Calculated properties

RhMgPr (Pnma)
functional: r2SCAN
mean interband ε2 from 800 to 2500 nm: 37